Calculated properties

compound, space group, case, method, remark, "diffusion activation energy Q of Si in the c direction at 300 °C (net atomic transport, not tracer) [eV]", "base-10 logarithm of the net-transport diffusion coefficient of silicon along [001], as distinct from its tracer value, in cm²/s at 100 °C", "base-10 logarithm of the net-transport diffusion coefficient of silicon along [001], as distinct from its tracer value, in cm²/s at 300 °C", "base-10 logarithm of the net-transport diffusion coefficient of silicon along [001], as distinct from its tracer value, in cm²/s at 400 °C"
hexagonal pentatitanium trisilicide, P6_3/mcm, Ti excess of 0.2 at.%, PBEsol + transition-state theory with r2SCAN vibrations, the same calculation in r2SCAN missed its lab check on diffusion in compounds; a lower path may exist, 3.26, -47.2, -32.0, -27.7